polar orthorhombic ZrO2 (space group Pca2_1) with 6.25% of the cations replaced by Sr and 12.5% by Nb, stress-free, one Zr26Nb4Sr2O64 SQS, most favourable unconstrained ferroelectric reversal path identified in a cell of 32 f.u. | r²SCAN+rVV10 (remark: not checked against measurements) | switching barrier 12.2 meV per formula unit
a-La2Si2O7, reaction La-O + H2 → La-H + H-O of one molecule with one La-O bond, single typical site, bond length 2.64 Å, first shell of target La: 8 O, of leaving O: 1 Si and 3 La, angles to the bond at O: 94°, 98°, 113° | rev-vdW-DF2 on r²SCAN+rVV10 geometries (remark: not checked against measurements; a learned potential made the glass; the search is unsure in glasses with a metal) | energy of the molecule beside the bond before it reacts (relative to the free gas and the empty glass) 0.10 eV